Relaxed structures from a DFT study of Hf on Si's site at the Frank partial of interstitial type in Si (Fd-3m)

They can include metastable forms and reference structures, such as a clean host or a free molecule. Learned potentials proposed many of the starting structures, and made any amorphous part.

The defect in the dipole's cell (HfSi623, charge +1, net moment 1 μB), relaxed in r2SCAN:
624
Lattice="20.0514 -20.3168 -0.0005 20.2121 20.3168 -0.0013 0 0 15.3992" pbc="T T T"
Si 25.352 -12.402 0.015
Si 25.366 -10.062 0.047
Si 18.647 -9.76 0.018
Si 14.117 -9.16 0.007
Si 20.897 -9.012 0.034
Si 14.136 -6.768 0.042
Si 27.804 2.968 0.022
Si 25.551 6.81 0.028
Si 18.797 9.017 0.032
Si 21.043 9.772 0.012
Si 14.337 12.387 0.02
Si 27.65 -9.542 0.086
Si 27.651 -7.165 0.093
Si 20.923 -6.66 0.066
Si 29.931 -6.659 0.073
Si 23.203 -5.974 0.081
Si 16.373 -5.898 0.063
Si 29.955 -4.3 0.101
Si 23.247 -3.596 0.112
Si 16.387 -3.518 0.109
Si 25.534 -2.887 0.127
Si 11.802 -2.811 0.118
Si 18.667 -2.738 0.113
Si 21.034 2.752 0.107
Si 23.309 3.54 0.094
Si 16.451 3.599 0.125
Si 23.323 5.921 0.051
Si 16.494 5.974 0.088
Si 9.775 6.554 0.122
Si 18.772 6.666 0.066
Si 12.042 7.128 0.107
Si 12.04 9.507 0.087
Si 14.322 10.044 0.051
Si 25.394 -0.461 0.154
Si 18.715 -0.366 0.175
Si 20.992 0.379 0.166
Si 14.165 2.889 0.156
Si 9.755 4.158 0.17
Si 14.177 0.469 0.269
Si 27.504 0.546 0.262
Si 11.914 -0.297 0.423
Si 8.295 -1.337 1.476
Si 6.007 -1.135 1.605
Si 31.315 1.352 1.621
Si 5.947 1.125 1.662
Si 33.609 1.12 1.71
Si 22.078 18.35 1.745
Si 19.738 -19.149 1.77
Si 6.384 -4.762 1.844
Si 8.503 -3.631 1.842
Si 35.811 -1.951 1.796
Si 33.682 -1.139 1.756
Hf 29.255 -0.59 1.798
Si 3.836 1.955 1.751
Si 37.803 1.98 1.761
Si 22.127 16.009 1.842
Si 19.93 19.157 1.772
Si 24.113 -16.062 1.876
Si 17.555 -15.995 1.856
Si 19.751 -15.203 1.867
Si 26.438 -13.256 1.94
Si 13.071 -13.2 1.879
Si 19.751 -12.872 1.904
Si 15.26 -12.229 1.898
Si 21.986 -12.145 1.92
Si 15.273 -9.87 1.929
Si 10.809 -9.564 1.896
Si 17.503 -9.016 1.947
Si 10.857 -7.186 1.89
Si 33.334 -4.754 1.913
Si 35.622 -4.257 1.881
Si 31.151 3.68 1.854
Si 6.358 4.736 1.899
Si 33.293 4.787 1.853
Si 28.833 7.232 1.893
Si 22.192 9.036 1.939
Si 28.885 9.609 1.892
Si 24.417 9.9 1.921
Si 17.705 12.148 1.92
Si 24.428 12.256 1.887
Si 19.937 12.882 1.899
Si 13.251 13.237 1.948
Si 26.612 13.23 1.868
Si 19.934 15.214 1.862
Si 28.738 -10.452 2.017
Si 22.01 -9.81 1.955
Si 24.286 -9.187 1.973
Si 31.003 -7.525 2.022
Si 24.314 -6.823 1.999
Si 17.524 -6.654 1.983
Si 26.594 -6.206 2.014
Si 12.98 -6.027 1.971
Si 19.788 -5.88 1.996
Si 26.674 -3.797 2.029
Si 12.97 -3.592 2.032
Si 19.825 -3.516 2.033
Si 29.008 -3.28 2.022
Si 22.117 -2.784 2.044
Si 15.233 -2.737 2.042
Si 24.471 2.757 2.022
Si 19.884 3.529 2.031
Si 26.718 3.647 2.017
Si 19.915 5.893 1.993
Si 26.709 6.079 1.96
Si 13.107 6.197 2.036
Si 22.175 6.674 1.974
Si 15.387 6.819 2.01
Si 8.691 7.487 2.032
Si 15.41 9.182 1.978
Si 17.683 9.813 1.955
Si 10.957 10.419 2.017
Si 22.144 -0.408 2.099
Si 17.576 0.42 2.108
Si 24.423 0.357 2.136
Si 17.597 2.796 2.053
Si 10.789 3.152 2.13
Si 13.07 3.792 2.072
Si 15.308 -0.342 2.167
Si 10.874 0.716 2.424
Si 8.821 -0.067 3.339
Si 5.027 -1.924 3.552
Si 7.145 1.595 3.583
Si 34.654 1.948 3.61
Si 20.749 -18.342 3.699
Si 32.487 -1.595 3.685
Si 2.871 -1.157 3.66
Si 36.835 -1.144 3.702
Si 30.859 0.191 3.686
Si 2.836 1.155 3.676
Si 36.807 1.17 3.677
Si 18.922 18.351 3.702
Si 20.826 -16 3.787
Si 23.043 -15.264 3.803
Si 16.461 -15.223 3.783
Si 23.075 -12.95 3.842
Si 16.43 -12.9 3.818
Si 18.644 -12.095 3.832
Si 11.957 -10.218 3.823
Si 9.708 -6.534 3.805
Si 5.179 -4.213 3.76
Si 9.727 -4.145 3.79
Si 32.247 -3.898 3.838
Si 7.44 3.88 3.82
Si 29.966 4.208 3.813
Si 34.5 4.24 3.772
Si 29.988 6.592 3.811
Si 32.126 7.736 3.81
Si 25.576 9.196 3.849
Si 27.737 10.261 3.819
Si 21.049 12.112 3.826
Si 27.784 12.624 3.797
Si 16.614 12.95 3.842
Si 23.26 12.925 3.809
Si 23.223 15.246 3.772
Si 16.644 15.263 3.807
Si 18.857 16.009 3.784
Si 25.355 -12.396 3.865
Si 25.371 -10.053 3.897
Si 18.653 -9.753 3.868
Si 27.655 -9.527 3.935
Si 14.12 -9.157 3.858
Si 20.904 -9.004 3.883
Si 27.654 -7.145 3.943
Si 14.138 -6.766 3.892
Si 20.936 -6.651 3.916
Si 23.22 -5.963 3.927
Si 16.375 -5.896 3.912
Si 27.927 2.875 3.94
Si 23.319 3.536 3.943
Si 23.327 5.917 3.901
Si 16.494 5.975 3.938
Si 18.773 6.667 3.916
Si 25.555 6.806 3.884
Si 18.797 9.018 3.882
Si 12.038 9.508 3.941
Si 21.044 9.772 3.862
Si 14.321 10.043 3.903
Si 14.337 12.386 3.873
Si 29.925 -6.595 3.969
Si 29.943 -4.211 3.994
Si 23.286 -3.583 3.953
Si 16.39 -3.517 3.958
Si 25.591 -2.879 3.961
Si 11.801 -2.811 3.968
Si 18.672 -2.737 3.961
Si 25.701 -0.457 4.014
Si 18.724 -0.367 4.022
Si 21.005 0.379 4.014
Si 21.043 2.751 3.956
Si 14.165 2.889 4.006
Si 16.452 3.6 3.975
Si 9.754 4.159 4.021
Si 9.774 6.554 3.973
Si 12.04 7.13 3.958
Si 28.084 0.366 4.114
Si 14.176 0.469 4.119
Si 11.913 -0.297 4.273
Si 8.291 -1.337 5.326
Si 6.003 -1.135 5.455
Si 5.942 1.126 5.513
Si 31.53 1.466 5.522
Si 19.739 -19.146 5.623
Si 35.845 -1.961 5.625
Si 33.738 -1.116 5.586
Si 33.781 1.148 5.554
Si 3.831 1.956 5.603
Si 37.806 1.984 5.618
Si 22.079 18.353 5.596
Si 19.931 19.16 5.623
Si 24.112 -16.062 5.726
Si 17.555 -15.991 5.705
Si 19.751 -15.201 5.716
Si 13.092 -13.178 5.734
Si 15.274 -12.215 5.75
Si 10.81 -9.565 5.747
Si 10.857 -7.187 5.74
Si 6.384 -4.761 5.694
Si 35.629 -4.26 5.732
Si 8.502 -3.631 5.691
Si 31.201 3.744 5.727
Si 6.357 4.737 5.749
Si 33.328 4.819 5.716
Si 28.835 7.231 5.747
Si 28.886 9.608 5.743
Si 24.428 12.255 5.737
Si 19.937 12.883 5.747
Si 26.612 13.231 5.718
Si 19.934 15.214 5.711
Si 22.126 16.012 5.69
Si 26.438 -13.255 5.79
Si 19.753 -12.869 5.754
Si 21.989 -12.142 5.77
Si 15.28 -9.86 5.78
Si 22.014 -9.806 5.805
Si 24.29 -9.18 5.824
Si 17.509 -9.009 5.796
Si 17.529 -6.648 5.832
Si 12.981 -6.028 5.82
Si 19.794 -5.875 5.843
Si 33.335 -4.745 5.763
Si 19.916 5.892 5.842
Si 26.719 6.065 5.808
Si 22.176 6.672 5.822
Si 22.193 9.034 5.788
Si 15.409 9.182 5.828
Si 17.682 9.815 5.804
Si 24.418 9.899 5.771
Si 17.705 12.15 5.77
Si 13.252 13.245 5.796
Si 28.738 -10.446 5.866
Si 31.003 -7.517 5.879
Si 24.317 -6.815 5.852
Si 26.599 -6.199 5.872
Si 26.648 -3.788 5.897
Si 12.971 -3.593 5.881
Si 19.836 -3.511 5.877
Si 28.926 -3.144 5.944
Si 22.133 -2.783 5.881
Si 15.234 -2.737 5.89
Si 22.196 -0.407 5.915
Si 24.498 0.349 5.928
Si 17.599 2.795 5.9
Si 24.491 2.75 5.863
Si 19.887 3.529 5.877
Si 26.738 3.629 5.859
Si 13.068 3.792 5.921
Si 13.106 6.198 5.886
Si 15.386 6.819 5.86
Si 8.691 7.491 5.881
Si 10.957 10.424 5.871
Si 15.31 -0.344 6.014
Si 17.58 0.42 5.953
Si 10.788 3.152 5.979
Si 28.865 -0.685 6.237
Si 10.87 0.716 6.272
Si 8.818 -0.066 7.188
Si 30.877 0.08 7.264
Si 5.025 -1.923 7.404
Si 7.141 1.596 7.433
Si 32.543 -1.588 7.503
Si 2.868 -1.156 7.513
Si 2.831 1.156 7.53
Si 34.702 1.955 7.498
Si 20.743 -18.342 7.558
Si 20.824 -16 7.638
Si 16.472 -15.218 7.639
Si 5.178 -4.211 7.609
Si 9.727 -4.145 7.639
Si 36.837 -1.145 7.552
Si 36.84 1.168 7.553
Si 34.517 4.245 7.634
Si 27.784 12.623 7.647
Si 23.222 15.249 7.619
Si 18.86 16.008 7.635
Si 18.923 18.351 7.553
Si 23.042 -15.263 7.654
Si 16.435 -12.897 7.672
Si 23.076 -12.949 7.692
Si 25.356 -12.394 7.715
Si 18.648 -12.093 7.683
Si 11.956 -10.221 7.674
Si 25.373 -10.05 7.747
Si 18.654 -9.753 7.718
Si 14.12 -9.158 7.708
Si 20.902 -9.006 7.733
Si 14.139 -6.767 7.742
Si 9.708 -6.534 7.655
Si 32.252 -3.88 7.68
Si 7.439 3.88 7.67
Si 29.956 4.198 7.667
Si 23.33 5.913 7.747
Si 29.982 6.584 7.667
Si 25.559 6.799 7.729
Si 32.123 7.733 7.66
Si 18.796 9.018 7.729
Si 25.577 9.192 7.697
Si 21.042 9.774 7.708
Si 27.738 10.26 7.669
Si 21.048 12.114 7.674
Si 14.337 12.389 7.72
Si 23.257 12.93 7.655
Si 16.615 12.951 7.694
Si 16.647 15.265 7.66
Si 27.658 -9.524 7.787
Si 27.657 -7.141 7.796
Si 20.93 -6.655 7.766
Si 29.921 -6.564 7.809
Si 23.21 -5.968 7.78
Si 16.376 -5.896 7.76
Si 29.939 -4.162 7.845
Si 23.259 -3.591 7.811
Si 16.393 -3.516 7.805
Si 25.547 -2.884 7.829
Si 11.801 -2.812 7.816
Si 18.675 -2.737 7.805
Si 21.027 0.377 7.839
Si 21.046 2.749 7.8
Si 27.898 2.841 7.799
Si 23.324 3.53 7.783
Si 16.45 3.599 7.821
Si 16.493 5.974 7.785
Si 9.774 6.555 7.821
Si 18.77 6.668 7.762
Si 12.04 7.13 7.808
Si 12.039 9.51 7.791
Si 14.321 10.046 7.751
Si 25.546 -0.46 7.926
Si 18.738 -0.366 7.859
Si 14.164 2.887 7.852
Si 9.753 4.159 7.87
Si 14.173 0.468 7.963
Si 11.911 -0.298 8.119
Si 27.801 0.317 8.093
Si 8.291 -1.336 9.176
Si 31.385 1.359 9.248
Si 6.002 -1.135 9.307
Si 33.739 -1.113 9.427
Si 5.941 1.126 9.365
Si 33.67 1.148 9.367
Si 22.075 18.351 9.449
Si 19.744 -19.148 9.49
Si 6.383 -4.76 9.543
Si 8.502 -3.63 9.541
Si 35.844 -1.952 9.479
Si 3.829 1.955 9.457
Si 37.811 1.981 9.494
Si 22.128 16.01 9.542
Si 19.926 19.158 9.479
Si 24.111 -16.062 9.576
Si 17.558 -15.993 9.56
Si 19.753 -15.202 9.57
Si 26.439 -13.254 9.639
Si 13.081 -13.199 9.581
Si 19.753 -12.871 9.605
Si 15.265 -12.226 9.599
Si 21.988 -12.144 9.621
Si 15.275 -9.869 9.63
Si 10.809 -9.565 9.597
Si 17.504 -9.015 9.646
Si 10.857 -7.187 9.59
Si 33.332 -4.743 9.604
Si 35.625 -4.253 9.581
Si 31.188 3.663 9.558
Si 6.357 4.738 9.598
Si 33.306 4.792 9.563
Si 28.833 7.229 9.598
Si 22.19 9.037 9.634
Si 28.885 9.607 9.596
Si 24.413 9.908 9.61
Si 17.707 12.148 9.619
Si 24.425 12.262 9.582
Si 19.938 12.883 9.598
Si 13.252 13.248 9.643
Si 26.611 13.233 9.566
Si 19.937 15.214 9.562
Si 28.739 -10.447 9.715
Si 22.011 -9.809 9.655
Si 24.287 -9.184 9.674
Si 31.001 -7.502 9.719
Si 24.31 -6.821 9.703
Si 17.523 -6.654 9.682
Si 26.59 -6.206 9.723
Si 12.981 -6.028 9.669
Si 19.786 -5.881 9.694
Si 26.627 -3.797 9.75
Si 12.971 -3.593 9.73
Si 19.82 -3.517 9.729
Si 22.109 -2.787 9.737
Si 15.234 -2.738 9.737
Si 17.594 2.795 9.745
Si 24.467 2.755 9.721
Si 19.88 3.529 9.718
Si 26.723 3.621 9.709
Si 19.912 5.893 9.687
Si 26.714 6.062 9.659
Si 13.109 6.192 9.732
Si 22.171 6.674 9.664
Si 15.387 6.817 9.708
Si 8.692 7.49 9.731
Si 15.411 9.18 9.675
Si 17.684 9.813 9.653
Si 10.955 10.433 9.715
Si 28.904 -3.158 9.809
Si 22.135 -0.41 9.787
Si 17.575 0.419 9.788
Si 24.403 0.358 9.821
Si 10.789 3.151 9.828
Si 13.07 3.788 9.769
Si 15.307 -0.344 9.856
Si 28.817 -0.715 10.113
Si 10.875 0.714 10.121
Si 8.823 -0.067 11.037
Si 30.84 0.06 11.093
Si 5.024 -1.924 11.255
Si 32.521 -1.598 11.334
Si 7.148 1.595 11.281
Si 34.61 1.932 11.33
Si 20.747 -18.344 11.419
Si 2.867 -1.158 11.366
Si 36.827 -1.146 11.408
Si 2.834 1.154 11.387
Si 36.774 1.167 11.398
Si 18.916 18.352 11.411
Si 20.826 -16.001 11.49
Si 23.043 -15.264 11.504
Si 16.459 -15.229 11.489
Si 23.075 -12.951 11.543
Si 16.426 -12.907 11.521
Si 18.64 -12.1 11.533
Si 11.955 -10.225 11.523
Si 9.708 -6.532 11.504
Si 5.179 -4.212 11.461
Si 9.728 -4.144 11.488
Si 32.246 -3.89 11.526
Si 7.44 3.879 11.519
Si 29.958 4.174 11.499
Si 34.5 4.229 11.482
Si 29.987 6.568 11.51
Si 32.121 7.727 11.507
Si 25.568 9.211 11.536
Si 27.735 10.266 11.516
Si 21.049 12.112 11.525
Si 27.783 12.628 11.496
Si 16.616 12.95 11.541
Si 23.259 12.926 11.507
Si 23.223 15.246 11.472
Si 16.647 15.264 11.504
Si 18.859 16.009 11.483
Si 25.355 -12.396 11.565
Si 25.371 -10.053 11.597
Si 18.648 -9.759 11.568
Si 27.657 -9.53 11.636
Si 14.117 -9.161 11.557
Si 20.897 -9.012 11.583
Si 27.653 -7.148 11.644
Si 14.136 -6.77 11.591
Si 20.923 -6.661 11.616
Si 23.202 -5.975 11.63
Si 16.371 -5.899 11.61
Si 21.023 2.753 11.647
Si 23.294 3.545 11.628
Si 23.316 5.926 11.593
Si 16.495 5.974 11.636
Si 18.772 6.666 11.613
Si 25.538 6.829 11.558
Si 18.797 9.017 11.58
Si 12.042 9.499 11.627
Si 21.043 9.771 11.559
Si 14.323 10.042 11.598
Si 14.341 12.384 11.564
Si 29.918 -6.574 11.658
Si 29.932 -4.172 11.7
Si 23.243 -3.598 11.662
Si 16.385 -3.52 11.656
Si 25.529 -2.891 11.681
Si 11.803 -2.811 11.666
Si 18.662 -2.74 11.658
Si 18.696 -0.368 11.709
Si 20.96 0.38 11.687
Si 27.882 2.847 11.652
Si 14.166 2.888 11.703
Si 16.453 3.598 11.672
Si 9.754 4.157 11.719
Si 9.775 6.553 11.67
Si 12.042 7.123 11.651
Si 25.507 -0.469 11.783
Si 14.181 0.468 11.814
Si 11.917 -0.297 11.969
Si 27.765 0.315 11.959
Si 8.295 -1.337 13.024
Si 31.312 1.332 13.104
Si 6.007 -1.135 13.155
Si 5.952 1.125 13.214
Si 33.612 1.135 13.239
Si 19.716 -19.149 13.335
Si 35.821 -1.955 13.333
Si 33.705 -1.125 13.272
Si 3.842 1.955 13.304
Si 37.773 1.977 13.334
Si 22.072 18.351 13.302
Si 19.921 19.157 13.332
Si 24.113 -16.063 13.426
Si 17.552 -15.997 13.408
Si 19.748 -15.205 13.418
Si 13.073 -13.206 13.431
Si 15.259 -12.232 13.448
Si 10.808 -9.564 13.444
Si 10.857 -7.186 13.439
Si 6.384 -4.761 13.394
Si 33.341 -4.758 13.443
Si 35.628 -4.259 13.426
Si 8.504 -3.631 13.391
Si 31.169 3.65 13.411
Si 6.358 4.735 13.448
Si 33.296 4.781 13.412
Si 28.831 7.233 13.434
Si 28.884 9.61 13.44
Si 24.427 12.256 13.436
Si 19.937 12.882 13.448
Si 26.611 13.232 13.417
Si 19.934 15.214 13.412
Si 22.126 16.01 13.392
Si 26.438 -13.258 13.489
Si 19.748 -12.874 13.454
Si 21.984 -12.147 13.47
Si 15.271 -9.873 13.479
Si 22.008 -9.812 13.505
Si 24.284 -9.188 13.524
Si 17.5 -9.019 13.496
Si 31.012 -7.549 13.544
Si 17.519 -6.658 13.532
Si 12.98 -6.028 13.52
Si 19.781 -5.885 13.545
Si 26.667 3.701 13.502
Si 19.913 5.893 13.542
Si 26.69 6.112 13.48
Si 22.172 6.675 13.521
Si 22.191 9.036 13.488
Si 15.41 9.181 13.526
Si 17.684 9.813 13.504
Si 24.416 9.901 13.467
Si 17.705 12.149 13.47
Si 13.256 13.234 13.487
Si 28.738 -10.455 13.564
Si 24.306 -6.824 13.552
Si 26.589 -6.216 13.573
Si 26.616 -3.805 13.597
Si 12.97 -3.593 13.582
Si 19.812 -3.522 13.58
Si 22.098 -2.791 13.588
Si 15.233 -2.737 13.59
Si 22.073 -0.413 13.615
Si 24.308 0.365 13.627
Si 17.595 2.796 13.601
Si 24.436 2.767 13.556
Si 19.881 3.529 13.577
Si 13.071 3.791 13.62
Si 13.108 6.197 13.583
Si 15.388 6.818 13.559
Si 8.691 7.485 13.58
Si 10.96 10.402 13.551
Si 28.901 -3.189 13.672
Si 15.307 -0.343 13.715
Si 17.574 0.42 13.654
Si 10.79 3.151 13.678
Si 28.751 -0.725 14.008
Si 10.877 0.715 13.971
Si 8.825 -0.069 14.887
Si 30.844 -0.006 14.991
Si 5.029 -1.924 15.102
Si 7.151 1.595 15.133
Si 32.536 -1.651 15.212
Si 2.873 -1.158 15.211
Si 2.837 1.154 15.226
Si 34.581 1.929 15.189
Si 20.75 -18.344 15.25
Si 20.825 -16.002 15.338
Si 16.458 -15.231 15.337
Si 5.179 -4.213 15.31
Si 9.728 -4.145 15.339
Si 36.807 -1.149 15.262
Si 36.754 1.165 15.251
Si 29.935 4.193 15.336
Si 34.498 4.228 15.328
Si 27.783 12.624 15.346
Si 23.223 15.246 15.321
Si 18.855 16.009 15.334
Si 18.901 18.353 15.261
Si 23.042 -15.266 15.353
Si 23.072 -12.954 15.392
Si 16.424 -12.908 15.369
Si 18.639 -12.101 15.382
Si 11.954 -10.221 15.371
Si 9.708 -6.534 15.354
Si 32.252 -3.941 15.371
Si 7.442 3.88 15.369
Si 29.979 6.583 15.356
Si 32.118 7.732 15.354
Si 25.574 9.198 15.396
Si 27.737 10.261 15.366
Si 21.049 12.112 15.376
Si 23.259 12.925 15.358
Si 16.613 12.951 15.393
Si 16.643 15.265 15.357
